Calculated properties

a-InGaZnO<sub>4</sub> at a low density of 5.24 g/cm³, Ga atom (bonded to 4 O; 2.92 Å from the defect) at interstitial H (charge +1; as a hydroxyl; nearest metals Ga at 2.5 Å, Ga at 2.6 Å, Zn at 2.6 Å, In at 2.7 Å and Ga at 2.9 Å) by r2SCAN (remark: such values missed their lab check; a learned potential made the glass) => quadrupole coupling C_Q of ⁷¹Ga 17.2 MHz, field-gradient asymmetry η 0.16